Relaxed structures from a DFT study of randomly placed Rh atoms on Mo sites in Mo (Im-3m); 12.0 per 100 lattice sites

They can include metastable forms, forms that only their symmetry keeps from distorting, and reference structures, such as a clean host or a free molecule. Many lattices were held, and may come from another functional. Learned potentials proposed many of the starting structures, and made any amorphous part.

A periodic cell (176 Mo and 24 Rh atoms), relaxed in PBEsol with the lattice free:
200
Lattice="-3.1094 -6.2355 -12.4446 3.1082 -12.4486 6.2115 -13.9863 -1.554 4.6628" pbc="T T T"
Mo -3.161 -6.268 -12.389
Mo -4.674 -7.794 -10.934
Mo -3.118 -9.322 -9.363
Mo -6.204 -9.339 -9.333
Mo -6.194 -6.219 -9.343
Mo -3.122 -6.193 -9.306
Rh -1.747 -14.03 -7.886
Mo -7.724 -10.93 -7.807
Mo -4.663 -10.928 -7.778
Mo -1.604 -10.884 -7.825
Mo -10.89 -10.794 -7.754
Mo -13.963 -7.824 -7.787
Mo -10.915 -7.764 -7.788
Mo -7.726 -7.763 -7.804
Mo -4.605 -7.798 -7.786
Mo -4.653 -4.678 -7.772
Rh -1.536 -7.871 -7.74
Mo -9.392 -12.469 -6.289
Mo -12.495 -6.241 -6.27
Mo -6.274 -15.605 -6.196
Mo -3.121 -15.592 -6.192
Mo -6.255 -12.435 -6.244
Mo -3.068 -12.41 -6.184
Mo -12.394 -9.371 -6.18
Mo -3.14 -9.351 -6.193
Mo -15.534 -9.288 -6.178
Rh -9.25 -9.292 -6.212
Mo -6.259 -9.345 -6.232
Mo -9.328 -6.291 -6.219
Mo -6.19 -6.242 -6.221
Mo -3.062 -6.189 -6.141
Mo -4.649 -17.13 -4.657
Mo -1.484 -17.113 -4.676
Mo -7.743 -13.951 -4.732
Mo -4.661 -14 -4.729
Mo -1.582 -14.007 -4.701
Mo -13.968 -10.922 -4.686
Mo -7.765 -10.908 -4.661
Mo -4.665 -10.892 -4.653
Mo -1.57 -10.91 -4.678
Mo -4.635 -7.782 -4.689
Mo -1.455 -7.844 -4.745
Mo -7.733 -4.677 -4.683
Mo -4.669 -4.661 -4.684
Mo -1.595 -4.613 -4.675
Mo -7.691 -17.209 -4.624
Mo -13.989 -14.011 -4.597
Mo -10.922 -13.991 -4.636
Mo -10.879 -10.906 -4.645
Mo -13.952 -7.784 -4.623
Mo -10.918 -7.776 -4.647
Mo -7.731 -7.736 -4.621
Rh -9.264 -15.565 -3.268
Mo -9.374 -18.64 -3.183
Mo -9.319 -12.497 -3.162
Mo -12.422 -12.448 -3.213
Mo -9.349 -9.327 -3.16
Mo -15.568 -6.262 -3.178
Mo -12.388 -6.195 -3.16
Mo -6.209 -18.708 -3.124
Mo -12.419 -15.651 -3.134
Mo -6.257 -15.562 -3.11
Mo -3.142 -15.574 -3.125
Mo -0.037 -15.484 -3.111
Mo -6.192 -12.454 -3.114
Mo -3.07 -12.443 -3.091
Mo -0.033 -9.504 -3.125
Mo -6.238 -9.335 -3.123
Mo -3.121 -9.277 -3.107
Mo -9.299 -6.178 -3.104
Mo -6.16 -6.202 -3.081
Mo -3.163 -3.176 -3.131
Mo -6.285 -3.058 -3.106
Mo -12.5 -9.384 -3.043
Rh -3.1 -6.293 -2.984
Rh 0.006 -12.479 -2.947
Mo -10.841 -17.066 -1.577
Mo -4.666 -17.126 -1.557
Mo -14.052 -16.991 -1.59
Mo -1.616 -14.053 -1.56
Rh -13.972 -13.998 -1.645
Mo -10.951 -13.987 -1.562
Mo -7.785 -13.994 -1.565
Mo -4.686 -14.015 -1.585
Mo -13.97 -11.033 -1.569
Mo -10.875 -10.913 -1.582
Mo -7.782 -10.897 -1.564
Mo -4.668 -10.895 -1.553
Mo -10.927 -7.781 -1.581
Mo -1.414 -7.819 -1.593
Rh -13.94 -7.658 -1.606
Mo -13.962 -4.709 -1.557
Mo -1.493 -4.563 -1.583
Rh -1.557 -1.542 -1.627
Mo -7.759 -17.151 -1.542
Mo -1.598 -10.86 -1.546
Mo -7.797 -7.785 -1.544
Mo -4.707 -7.828 -1.536
Mo -10.901 -4.715 -1.519
Mo -7.756 -4.688 -1.532
Mo -4.691 -4.642 -1.547
Rh 0.045 -12.46 -0.189
Rh -12.438 -18.627 -0.139
Mo -9.318 -15.557 -0.061
Rh -3.062 -6.267 -0.129
Mo -12.415 -15.652 -0.028
Mo -6.225 -15.589 0.022
Mo -3.124 -15.567 0.001
Mo 0.023 -15.521 -0.031
Mo -12.415 -12.468 -0.015
Mo -9.334 -12.461 -0.031
Mo -6.199 -12.454 0.011
Mo -3.069 -12.432 0.031
Mo 0.066 -9.398 0.025
Mo -9.39 -9.345 -0.037
Mo -6.242 -9.346 0.007
Mo -3.087 -9.273 -0.015
Mo -12.423 -6.283 0.04
Mo -9.306 -6.203 0.036
Mo -6.184 -6.229 0.039
Mo -0.056 -6.239 -0.006
Mo -3.119 -3.186 0.011
Mo -9.347 -3.067 -0.046
Mo -6.226 -3.099 0.012
Mo 0.029 -3.13 0.017
Rh -12.458 -9.41 0.088
Mo -7.772 -17.149 1.506
Mo -10.935 -14.012 1.535
Mo -7.793 -13.988 1.513
Mo -4.664 -13.984 1.499
Mo -1.53 -14.044 1.53
Mo -4.668 -10.873 1.533
Mo -1.569 -10.874 1.515
Mo -7.769 -7.805 1.522
Mo -14.086 -7.745 1.506
Mo -10.859 -7.734 1.524
Mo -13.936 -4.683 1.533
Mo -7.766 -4.644 1.54
Mo -1.545 -4.642 1.541
Mo -10.852 -17.131 1.551
Mo 1.554 -14.022 1.605
Mo -10.796 -10.903 1.581
Mo -7.76 -10.889 1.55
Mo 1.539 -10.918 1.59
Mo -4.66 -7.795 1.565
Mo -1.519 -7.807 1.611
Mo -10.869 -4.641 1.571
Mo -4.679 -4.65 1.558
Mo -7.786 -1.581 1.577
Mo -4.666 -1.558 1.55
Rh -12.491 -9.327 2.932
Mo -3.168 -6.209 3.012
Mo -12.338 -15.629 3.105
Mo -9.26 -15.56 3.081
Rh -6.253 -15.579 3.096
Mo -9.28 -12.47 3.085
Mo -6.161 -12.478 3.148
Mo -12.356 -12.354 3.06
Mo -0.099 -12.443 3.055
Mo -3.119 -9.397 3.085
Mo 0.002 -9.399 3.07
Mo -9.342 -9.271 3.063
Mo -12.371 -6.249 3.114
Mo -0.045 -6.133 3.052
Mo -12.501 -3.069 3.115
Mo -9.334 -3.136 3.102
Rh -3.107 -12.479 3.17
Mo -6.221 -9.345 3.162
Rh -6.427 -6.25 3.185
Mo -6.204 -3.136 3.165
Rh -9.224 -6.259 3.266
Mo -10.919 -13.996 4.631
Mo -7.865 -10.897 4.628
Mo -4.652 -10.831 4.626
Mo -4.572 -7.766 4.639
Mo -4.633 -14.057 4.734
Mo -7.823 -14.002 4.669
Mo -1.475 -14.023 4.679
Mo 1.605 -10.908 4.677
Rh -10.85 -10.846 4.728
Mo -1.506 -10.82 4.689
Mo -10.946 -7.901 4.697
Mo -7.738 -7.914 4.689
Rh -1.494 -7.752 4.652
Mo -10.908 -4.629 4.656
Rh -9.316 -6.263 6.014
Mo -9.337 -15.573 6.198
Mo -9.288 -12.467 6.232
Mo -3.126 -12.455 6.153
Mo -0.029 -12.442 6.212
Rh -6.202 -12.309 6.194
Mo -12.358 -6.213 6.194
Mo -12.483 -9.314 6.257
Mo -9.29 -9.262 6.256
Rh -6.191 -9.462 6.373
Mo -10.875 -13.966 7.702
Mo -10.865 -10.881 7.694
Mo -7.772 -14.032 7.789
Mo -7.884 -10.904 7.757
Rh -9.372 -12.446 9.54

A periodic cell (176 Mo and 24 Rh atoms), relaxed in PBEsol with the lattice free:
200
Lattice="0.004 -6.2126 -12.4589 -12.4453 -6.2161 3.1206 -6.2104 12.4164 -6.2232" pbc="T T T"
Rh -7.762 4.592 -17.127
Mo -15.543 0.027 -15.563
Mo -12.476 3.132 -15.572
Mo -12.436 0.021 -15.537
Mo -9.357 3.079 -15.485
Mo -6.132 3.056 -15.536
Mo -6.197 6.227 -15.5
Mo -7.77 4.66 -14.139
Mo -10.866 -1.581 -14.039
Mo -4.648 -1.553 -13.98
Mo -17.176 -1.547 -14.027
Mo -13.967 -1.53 -14.038
Mo -7.779 -1.539 -13.981
Mo -17.118 1.517 -13.988
Mo -10.913 1.526 -14.024
Mo -7.744 1.536 -14.02
Mo -4.678 1.51 -13.995
Mo -13.985 1.551 -13.988
Mo -10.906 4.745 -14.02
Mo -4.677 4.661 -14.029
Mo -15.529 -6.175 -12.454
Mo -0.006 -6.202 -12.461
Mo -6.216 -3.166 -12.467
Rh -15.515 -3.115 -12.492
Mo -12.475 -3.11 -12.455
Mo -3.089 -3.118 -12.466
Mo -15.538 -0.065 -12.45
Mo -3.095 -0.009 -12.469
Mo -9.34 0.06 -12.465
Mo -15.533 3.101 -12.494
Mo -12.39 3.112 -12.458
Rh -9.338 3.143 -12.471
Rh -6.246 6.232 -12.451
Mo -12.44 -6.205 -12.445
Mo -9.323 -3.119 -12.41
Mo -12.441 -0.008 -12.438
Mo -6.208 -0.013 -12.436
Mo -6.276 3.153 -12.448
Mo -9.236 6.128 -12.437
Mo -6.179 9.244 -12.428
Mo -10.921 -7.724 -10.966
Mo -14 -7.765 -10.88
Mo -4.611 -7.794 -10.875
Mo -10.872 -4.687 -10.926
Mo -7.765 -4.699 -10.906
Mo -1.544 -4.716 -10.921
Mo -4.642 -1.565 -10.865
Mo -10.877 -1.542 -10.934
Mo -7.769 -1.511 -10.931
Mo -14.012 1.546 -10.908
Mo -10.891 1.531 -10.893
Mo -7.73 1.52 -10.884
Mo -4.632 1.549 -10.899
Mo -17.102 1.569 -10.909
Mo -4.606 4.613 -10.881
Mo -10.923 4.695 -10.854
Mo -7.785 7.77 -10.861
Mo -7.706 -7.721 -10.817
Mo -13.979 -4.656 -10.801
Mo -4.646 -4.669 -10.847
Mo -13.968 -1.546 -10.821
Mo -7.744 4.63 -10.829
Mo -14.013 4.687 -10.831
Mo -15.621 -3.098 -9.456
Rh -9.356 -9.319 -9.395
Mo -6.239 -6.154 -9.394
Mo -3.117 -6.199 -9.352
Mo -12.302 -3.093 -9.387
Mo -3.143 -3.135 -9.436
Rh -6.425 -3.042 -9.359
Mo -15.617 0.025 -9.358
Mo -3.143 0.006 -9.366
Mo -12.458 3.074 -9.393
Mo -9.316 3.068 -9.419
Mo -6.192 6.201 -9.371
Mo -12.459 6.367 -9.405
Mo -12.394 -9.317 -9.344
Mo -12.421 -6.232 -9.339
Mo -9.334 -6.209 -9.333
Rh -9.234 -3.094 -9.318
Mo -9.332 -0.061 -9.324
Mo -6.243 -0.076 -9.267
Mo -12.442 0.022 -9.325
Mo -15.561 3.111 -9.345
Mo -6.208 3.066 -9.325
Mo -3.129 3.098 -9.313
Mo -9.293 6.218 -9.304
Mo -6.2 9.313 -9.348
Rh -11.017 4.636 -7.916
Mo -13.994 -7.757 -7.753
Mo -10.905 -7.742 -7.765
Mo -10.934 -4.668 -7.805
Mo -1.635 -4.586 -7.82
Rh -14.009 -4.491 -7.824
Rh -14.01 -1.674 -7.809
Rh -4.497 -1.745 -7.806
Rh -1.564 -1.578 -7.77
Mo -13.995 1.549 -7.793
Mo -4.677 1.503 -7.801
Mo -17.074 1.562 -7.754
Mo -10.904 1.618 -7.791
Mo -7.811 1.559 -7.796
Mo -7.803 4.606 -7.796
Mo -4.689 4.634 -7.769
Mo -17.033 4.686 -7.771
Rh -13.92 4.745 -7.806
Mo -10.921 7.691 -7.794
Mo -4.659 7.742 -7.776
Mo -7.757 7.752 -7.793
Mo -7.766 -7.73 -7.733
Mo -7.718 -4.674 -7.698
Rh -4.642 -4.619 -7.716
Mo -10.943 -1.513 -7.739
Mo -7.823 -1.523 -7.649
Mo -12.442 -6.211 -6.256
Mo -9.373 -3.128 -6.255
Rh -6.173 -0.035 -6.256
Mo -12.438 -9.345 -6.243
Mo -9.338 -6.211 -6.222
Mo -6.215 -6.217 -6.22
Mo -12.412 -3.1 -6.184
Mo -6.247 -3.049 -6.203
Mo -15.545 0.017 -6.216
Mo -12.435 0.034 -6.217
Mo -3.185 0.023 -6.222
Mo -9.359 0.067 -6.225
Mo -6.22 3.034 -6.175
Mo -15.53 3.126 -6.18
Mo -12.445 3.074 -6.211
Mo -3.086 3.093 -6.223
Mo -9.332 3.187 -6.246
Mo -12.266 6.223 -6.187
Rh -9.311 6.206 -6.219
Mo -6.266 6.16 -6.239
Mo -15.54 6.275 -6.185
Mo -9.359 9.221 -6.23
Mo -6.188 9.266 -6.246
Mo -3.07 -3.132 -6.142
Mo -4.653 -4.66 -4.76
Mo -10.941 -7.78 -4.659
Mo -14.036 -4.708 -4.698
Mo -10.971 -4.715 -4.747
Mo -7.772 -4.56 -4.693
Mo -13.983 -1.575 -4.701
Rh -7.857 -1.563 -4.654
Mo -4.624 -1.558 -4.712
Mo -1.526 -1.538 -4.685
Mo -7.756 1.449 -4.685
Mo -13.998 1.553 -4.673
Mo -17.08 4.644 -4.659
Mo -7.817 4.618 -4.671
Mo -13.942 4.672 -4.704
Mo -4.645 4.658 -4.683
Mo -13.931 7.722 -4.668
Mo -4.69 7.728 -4.682
Mo -10.832 -1.492 -4.62
Mo -4.595 1.535 -4.636
Mo -10.855 1.615 -4.642
Mo -10.896 7.751 -4.633
Mo -7.766 7.802 -4.633
Rh -10.879 4.587 -4.502
Rh -9.448 -3.279 -3.223
Mo -12.449 -6.195 -3.097
Mo -9.385 -6.125 -3.138
Mo -12.399 -3.135 -3.134
Mo -3.129 -3.121 -3.096
Rh -6.088 -3.023 -3.058
Mo -6.179 -0.052 -3.06
Mo -15.545 -0.006 -3.116
Mo -12.424 -0.002 -3.145
Mo -3.098 -0.01 -3.12
Mo -9.296 0.07 -3.086
Mo -15.537 3.108 -3.057
Mo -12.453 3.066 -3.076
Mo -9.213 3.077 -3.058
Rh -6.248 3.091 -3.099
Mo -3.119 3.127 -3.112
Mo -6.199 6.132 -3.124
Mo -9.278 6.231 -3.13
Mo -7.979 -1.674 -1.752
Mo -13.968 -4.664 -1.554
Mo -13.953 -1.573 -1.567
Rh -10.869 -1.543 -1.566
Mo -13.973 1.503 -1.551
Mo -1.547 1.54 -1.55
Mo -7.751 -4.744 -1.533
Mo -10.879 -4.576 -1.513
Mo -4.571 -1.565 -1.527
Mo -1.534 -1.568 -1.522
Mo -10.877 1.516 -1.527
Mo -7.78 1.497 -1.53
Mo -4.616 1.548 -1.517
Rh -6.285 -0.162 -0.141
Mo -12.44 -6.229 0.005
Mo -12.434 -3.126 0.024
Mo -6.264 -3.046 -0.041
Mo -9.235 -0.076 0.026
Mo -3.16 -0.012 -0.007
Rh -9.218 -3.09 0.18
Mo -10.923 -4.678 1.558

A periodic cell (176 Mo and 24 Rh atoms), relaxed in PBEsol with the lattice free:
200
Lattice="0.0038 12.4181 6.2064 -0.0044 6.2219 -12.4381 -15.5754 -0.0015 -0.0064" pbc="T T T"
Mo -3.102 6.223 -12.427
Rh -7.834 7.756 -10.897
Mo -4.692 7.778 -10.885
Mo -1.542 7.774 -10.861
Rh -14.094 7.816 -10.849
Mo -10.843 7.819 -10.786
Mo -12.451 6.211 -9.456
Mo -9.343 6.191 -9.341
Mo -3.129 6.219 -9.32
Mo -0.023 6.189 -9.298
Mo -6.215 6.278 -9.306
Mo -3.166 9.306 -9.339
Mo -0.049 9.347 -9.313
Mo -12.416 9.401 -9.328
Mo -9.252 9.481 -9.32
Mo -15.528 12.446 -9.327
Mo -12.414 12.44 -9.268
Rh -6.201 9.321 -9.24
Mo -4.67 13.999 -7.857
Mo -13.995 4.694 -7.817
Mo -10.908 4.669 -7.756
Mo -7.789 4.691 -7.782
Mo -4.679 4.654 -7.775
Mo -1.598 4.701 -7.774
Rh -10.904 7.744 -7.778
Mo -13.969 7.784 -7.824
Mo -7.871 7.764 -7.791
Mo -14.051 10.886 -7.81
Mo -1.64 10.947 -7.773
Rh -1.628 13.911 -7.844
Mo -4.648 7.761 -7.724
Mo -1.542 7.797 -7.725
Mo -10.879 10.801 -7.729
Mo -7.732 10.976 -7.725
Rh -4.632 11.041 -7.71
Mo -14.048 14.025 -7.719
Mo -10.883 14.031 -7.716
Rh -7.709 14.049 -7.721
Mo -15.555 9.338 -6.266
Mo -6.253 9.299 -6.293
Mo -9.423 12.407 -6.281
Mo -0.132 15.583 -6.338
Mo -12.534 3.14 -6.22
Mo -9.365 3.127 -6.216
Mo -15.558 6.121 -6.244
Mo -12.491 6.218 -6.235
Mo -9.333 6.195 -6.2
Mo -6.229 6.21 -6.221
Mo -3.133 6.19 -6.167
Mo -3.157 9.323 -6.229
Mo -12.495 9.385 -6.205
Mo -9.324 9.354 -6.214
Mo -15.525 12.366 -6.224
Rh -12.494 12.397 -6.226
Mo -6.263 12.436 -6.177
Mo -3.098 12.531 -6.174
Mo -12.461 15.536 -6.241
Mo -9.375 15.58 -6.244
Mo -6.153 15.561 -6.193
Rh -12.359 18.605 -6.195
Rh -3.173 15.486 -6.129
Mo -7.783 4.639 -4.654
Mo -4.708 4.554 -4.687
Mo -10.911 4.66 -4.665
Mo -1.572 4.691 -4.659
Mo -14.063 7.775 -4.683
Mo -10.921 7.779 -4.726
Mo -7.785 7.759 -4.677
Rh -1.465 7.837 -4.728
Mo -4.672 10.847 -4.696
Mo -1.569 10.837 -4.691
Mo -7.779 10.892 -4.686
Mo -7.841 14.01 -4.706
Mo -1.468 13.97 -4.68
Rh -14.144 14.149 -4.737
Mo -14.083 17.074 -4.688
Mo -4.67 17.147 -4.678
Mo -1.542 17.105 -4.664
Mo -7.745 17.15 -4.714
Mo -14.02 4.676 -4.629
Mo -4.653 7.762 -4.642
Mo -14.063 10.866 -4.638
Mo -10.889 10.899 -4.626
Mo -4.729 13.937 -4.64
Mo -10.869 17.047 -4.617
Rh -10.844 14.027 -4.513
Mo -12.508 12.406 -3.269
Mo -15.567 3.084 -3.181
Mo -6.253 9.342 -3.192
Mo -3.129 15.51 -3.174
Mo -12.457 3.098 -3.115
Mo -9.338 3.093 -3.121
Mo -3.085 3.165 -3.08
Mo -12.462 6.223 -3.11
Mo -9.333 6.215 -3.109
Mo -6.185 6.169 -3.148
Rh -3.112 6.22 -3.144
Mo -0.02 6.173 -3.097
Mo -12.463 9.33 -3.117
Mo -9.34 9.307 -3.122
Mo -3.128 9.291 -3.064
Mo -15.574 12.395 -3.116
Mo -9.307 12.376 -3.132
Mo -6.244 12.424 -3.103
Mo -3.126 12.39 -3.139
Mo -12.491 15.613 -3.14
Mo -9.277 15.583 -3.118
Mo -6.23 15.552 -3.13
Mo -6.245 3.047 -3.032
Mo -15.574 9.31 -3.047
Mo -0.045 15.536 -3.035
Mo -4.56 1.451 -1.676
Mo -13.931 13.939 -1.667
Rh -10.9 13.985 -1.66
Mo -10.894 1.586 -1.568
Mo -10.909 4.678 -1.562
Mo -7.823 4.668 -1.569
Mo -4.663 4.691 -1.581
Mo -1.524 7.744 -1.602
Mo -14.022 7.756 -1.55
Mo -10.897 7.786 -1.575
Mo -7.788 10.846 -1.562
Mo -4.699 10.828 -1.574
Mo -10.913 10.928 -1.561
Mo -1.547 10.851 -1.61
Mo -7.837 13.967 -1.586
Mo -1.576 13.956 -1.593
Mo -14.028 1.545 -1.509
Mo -1.53 1.532 -1.549
Mo -14.006 4.638 -1.547
Mo -1.528 4.646 -1.524
Mo -7.744 7.754 -1.549
Rh -4.796 7.776 -1.519
Mo -14.015 10.873 -1.546
Mo -4.692 13.955 -1.522
Mo -7.879 1.562 -1.438
Mo -6.198 0.053 -0.069
Rh -6.101 3.026 -0.129
Mo -3.093 6.246 -0.092
Mo -3.105 12.34 -0.065
Rh -15.514 15.503 -0.064
Mo -3.056 15.535 -0.056
Mo -12.425 3.029 -0.011
Mo -9.349 3.148 -0.001
Mo -3.152 3.108 -0.009
Mo -0.027 3.113 -0.048
Mo -6.259 6.095 -0.001
Mo -15.572 6.208 -0.001
Mo -12.446 6.181 0.012
Mo -9.341 6.214 0.04
Mo -12.483 9.326 -0.006
Mo -9.34 9.302 -0.023
Mo -6.206 9.348 0.002
Mo -12.473 12.43 -0.017
Mo -9.332 12.403 0.015
Mo -6.255 12.404 0.006
Mo 0.002 12.48 -0.012
Mo -6.266 15.52 -0.031
Rh -3.064 9.329 0.067
Mo -0.037 9.334 0.059
Mo -14.006 4.608 1.542
Mo -7.722 4.561 1.495
Mo -4.71 7.748 1.483
Mo -7.805 10.835 1.542
Mo -13.999 10.874 1.544
Mo -10.908 10.871 1.544
Mo -1.575 10.952 1.526
Mo -10.891 13.971 1.499
Mo -7.769 13.987 1.533
Rh -4.602 13.963 1.528
Mo -1.61 13.991 1.549
Mo -1.556 4.632 1.558
Mo -10.902 4.651 1.55
Mo -4.644 4.669 1.57
Mo -14.004 7.712 1.563
Mo -1.535 7.66 1.552
Mo -10.926 7.792 1.551
Mo -7.772 7.753 1.557
Mo -4.705 10.959 1.593
Mo -14 13.947 1.563
Mo -3.056 9.282 2.949
Mo -6.307 6.147 3.029
Mo -3.165 6.2 2.96
Mo -6.187 9.293 3.013
Rh -0.018 9.375 3.045
Rh -9.355 6.187 3.071
Mo -12.501 9.316 3.116
Mo -9.351 9.254 3.068
Mo -15.541 12.387 3.1
Mo -12.433 12.403 3.149
Mo -9.311 12.385 3.104
Mo -3.011 12.388 3.075
Rh -6.35 12.504 3.179
Mo -10.881 10.841 4.626
Rh -4.625 10.831 4.567
Mo -1.682 10.835 4.638
Mo -7.721 10.781 4.663
Mo -14.048 10.851 4.699
Mo -15.559 12.39 6.188
Mo -9.401 12.394 6.177
